Calculated properties

Formula & Case & Theory & Remark & Highest filled level relative to the polar Pca21 film's (aligned at the anions) [eV] & Lowest empty level relative to the polar Pca21 film's (aligned at the anions) [eV] \\
\hline
antipolar orthorhombic (Pbca) ZrO2 with La on 6.25% of the cation sites and Nb on 6.25% of the cation sites & clamped to the polar phase's (001) plane at +2% biaxial strain, in its own lowest orientation, one quasi-random Zr28La2Nb2O64 cell & HSE06 on r2SCAN+rVV10 geometries & not checked against measurements & 0.03 & -0.20 \\
polar Pca2₁ phase of HfO$_{2}$ with 6.25 cat.% Gd and compensating vacancies on 1.56% of O sites & on a (111) polar-phase template at -3% epitaxial strain, in its own energetically favored orientation, one Hf$_{30}$Gd$_{2}$O$_{63}$ quasirandom configuration & HSE06 on r2SCAN+rVV10 geometries & not checked against measurements; 4f levels left out & 0.01 & 0.68 \\
antipolar orthorhombic (Pbca) ZrO2 with Nd on 6.25% of the cation sites and compensating vacancies on 1.56% of the O sites & clamped to the polar phase's (001) plane at +2% biaxial strain, in its own lowest orientation, one quasi-random Zr30Nd2O63 cell & HSE06 on r2SCAN+rVV10 geometries & not checked against measurements; 4f levels left out & -0.06 & 0.16 \\
Ce-doped tetragonal ZrO$_{2}$ (P42/nmc) with 12.5% of the cation sites substituted & on a (001) polar-phase template at -2% epitaxial strain, in its own energetically favored orientation, one Zr$_{28}$Ce$_{4}$O$_{64}$ quasirandom configuration & HSE06 on r2SCAN+rVV10 geometries & not checked against measurements & -0.19 & -0.08 \\
non-polar orthorhombic (Pbcn) HfO2 with Ce on 12.5% of the cation sites & clamped to the polar phase's (111) plane at +2% biaxial strain, in its own lowest orientation, one quasi-random Hf28Ce4O64 cell & HSE06 on r2SCAN+rVV10 geometries & not checked against measurements & -0.24 & -0.11 \\